First-principles data

* a-InGaZnO4 (low density, 5.24 g/cc), O atom (bonded to 1 In, 1 Ga and 1 Zn at 1.82 to 2.11 Å), non-defective cell, melt-quench realization 8: LAK on r²SCAN geometries (remark: such values missed their lab check; a learned potential made the glass) ¹⁷O C_Q 4.11 MHz